Computed values

compound	space group	case	method	remark	result	experiment
TaS₂	R3̄m, rhombohedral	Sc_Ta, 1 in every 8 substituted	rVV10	-	lattice parameter a 3.449 Å; lattice parameter c 35.81 Å; ⟨d⟩ from the doped site to its 6 NNs 2.537 Å; ΔV/V (per-atom volumes) 1.528 %	-
MnNb₂Ge	Ama2, orthorhombic	-	LDA	-	calculated bandgap 0.00 eV	-
Ag₂ZnSiTe₄	I4̄, tetragonal	-	r²SCAN	-	lattice parameter a 6.332 Å; lattice parameter c 11.92 Å	-
NaCl-type ThN	-	(0 0 1) face, thickness t = 10.2 Å	PBEsol	-	E_vac − EF 2.19 eV	ThN (Fm-3m): work function 3.1 eV
Ga₂PBi	I4̄2d, tetragonal	-	HISS	-	calculated smallest valence-to-conduction band gap at the same k-point 0.765 eV	-
Ca₅Au₂	P1̄, triclinic	Sr_Ca (3-fold site), 1 in every 20 substituted	WC	-	density of electronic states g(E) within roughly 0.4 eV on either side of the Fermi level 0.815 states/eV per atom	-
YScPd	Pnma, orthorhombic	-	PBEsol	-	formation enthalpy -0.65 eV/atom	-
Ir₅InGa₄	P4/mmm, tetragonal	-	HISS	-	density of electronic states g(E) within roughly 0.2 eV on either side of the Fermi level 0.218 states/eV per atom	-
LuNi	-	(010) thin film, approx. thickness 8 Å, Sc instead of the outermost Lu	BEEF-vdW	-	density of electronic states g(E) within roughly 0.2 eV on either side of the Fermi level 0.817 states/eV per atom	-
Sr₂CaI₆	-	Se_I (next to 2 Ca and 1 Sr) in a sheet, 1 in every 18 substituted	r²SCAN	-	E_vac − E_CBM 5.38 eV	-
Ti₈C₄N₃O	R3̄m, rhombohedral	Cl_C (site 1 of 2), 1 in every 8 substituted	PET-OMAD-S (machine-learned potential)	-	substitution energy 2.87 eV	-
MoPt6Ni5	Cmmm	neutral Pt-on-Ni antisite (site 3 of 3), 36-atom cell, from the pure elements	PET-OMat-S (machine-learned potential)	-	formation energy E_f 0.14 eV	-
Ni₅Al	Cmmm, orthorhombic	Sn_Al, 1 in every 6 substituted	PBEsol	-	substitution energy 1.22 eV	-
ScAuSn	P6₃mc, hexagonal	(101̄0) face, thickness t = 11.8 Å	HSEsol	-	density of electronic states g(E) within roughly 0.2 eV on either side of the Fermi level 0.286 states/eV per atom	-
Cs₄RbKAs₂	P6̄m2, hexagonal	-	PBEsol	doubtful: the average over energy may be far from the value at the Fermi level itself, and can even change the other way	density of electronic states g(E) within roughly 0.4 eV on either side of the Fermi level 0.631 states/eV per atom	-
MgIn₂Se₄	P4̄2m, tetragonal	Cuᵢ⁰, 28 atoms/cell	PBEsol	-	calculated widest gap in the density of states around EF 0.677 eV; calculated energy gap between occupied and unoccupied states 0.000 eV	-
Co5Al5Ga	Imm2	-	MACE-MPA-0 (machine-learned potential)	-	G_VRH 96.26 GPa; Hill-averaged Young's modulus 241.5 GPa; highest Gamma-point phonon wavenumber of the calculated cell 360.4 cm⁻¹; mixing enthalpy with respect to Immm Co₅Ga₆ and Immm Co₅Al₆ -5.803 meV/atom; VRH Poisson's ratio 0.254; speed of sound (longitudinal, polycrystalline) 6.945 km s⁻¹	-
H₄AlInCl₁₀	P1, triclinic	-	MACE-MPA-0+D3(BJ) (machine-learned potential)	-	V/N 25.2 Å3/atom	-
BaCa4Zn	P4/mmm	neutral H interstitial, 24-atom cell	PBEsol	-	density of electronic states g(E) within roughly 0.4 eV on either side of the Fermi level 1.128 states/eV per atom	-
theta-Al2Cu	I4/mcm	Nb substituting for Cu, 6.25% Nb	r²SCAN	-	density of electronic states g(E) within roughly 0.4 eV on either side of the Fermi level 0.347 states/eV per atom	-
V₂Se	P4/nmm, tetragonal	-	HSE06+D3(BJ)	doubtful: it includes the strain energy of another functional's geometry	formation enthalpy -0.52 eV/atom	-
Mn₂Co₄ZnIn	P4/mmm, tetragonal	-	r²SCAN	-	density of electronic states g(E) within roughly 0.4 eV on either side of the Fermi level 0.927 states/eV per atom; spin polarization near the Fermi level -46.52 %; largest single-site spin moment (m_max) 3.456 μB	-
Zn₂GaNO₂	Cmc2₁, orthorhombic	Pb_Ga, 1 in every 6 substituted	r²SCAN	-	substitution energy 3.93 eV	-
Ba₂Cu₂S₃O	Fmmm, orthorhombic	-	r²SCAN	-	θD from elastic constants 281.1 K	-
ZrPdAg	I4mm	(110) surface, 9.8 Å film	r2SCAN+SOC	-	surface energy 1.49 J/m²	-
BaAu₂Ga₂	I4/mmm, tetragonal	Ga_Au⁰, 25-atom cell, chemical potentials of the pure elements	r²SCAN	-	formation energy E_f 0.08 eV	-
SrZn₃	R3̄m, rhombohedral	-	r²SCAN	-	formation enthalpy -0.24 eV/atom	-
Ru₂NiCu₅	P3m1, trigonal	-	PET-OMat-S (machine-learned potential)	-	bulk elastic modulus 175 GPa	-
Sr₂MnO₃F	P4/nmm, tetragonal	-	PBEsol	not the ground state	single-crystal elastic constant C13 78.85 GPa; single-crystal elastic constant C33 173.0 GPa; single-crystal elastic constant C44 37.63 GPa; largest single-site spin moment (m_max) 3.217 μB; VRH Poisson's ratio 0.311; speed of sound (longitudinal, polycrystalline) 5.860 km s⁻¹	-
Hg5Zn3Te8	P1	Al substituting for Zn (site 2 of 3), 1 in 6	r2SCAN+D4+SOC	doubtful: it includes the strain energy of another functional's geometry	substitution energy 0.77 eV	-
Ru₂CuAl₃	-	(010) thin film, thickness ≈ 12 Å, indexed as {110} in the underlying cubic cell, W substituted for the outermost Ru	r²SCAN	-	E_vac − EF 4.63 eV	-
Bi₂Se₂Te	-	P_Se (6-fold site) in a sheet, 1 in every 14 substituted	PBEsol	-	calculated widest gap in the density of states around EF 0.809 eV; calculated energy gap between occupied and unoccupied states 0.000 eV	-